Computed values

Within r2SCAN+rVV10, TiPdSi2 in P21/m, no. 11 is found to have an electronic DOS in a window of about ±0.2 eV centered on the Fermi energy of 0.292 states/eV per atom.
Within DFT (PBEsol), a neutral Sb-on-Ga antisite in GaAl2As2Sb in P3m1 (24-atom cell) is found to have a calculated E_gap (HOMO-LUMO) of 0.000 eV.